When interstitial N in 3C-SiC (space group F-43m) (3C polytype, charge +2, spin 1/2, about C2v symmetry, nucleus: Si with 4 C at 1.84 to 1.89 Å, 2.65 Å from the atom with the most spin, mean of 2 alike) is calculated with PBEsol on HSE06 geometries, the local spin population from Voronoi analysis is 0.057 electrons.

We ran rev-vdW-DF2 on Sc(C₂H₅)Cl₂* on Al/Sc-terminated Al₃Sc(111) (remark: this method missed its lab check) and found that its energy of formation from Sc(s), CH₄(g), HCl(g) and H₂(g) is -4.03 eV.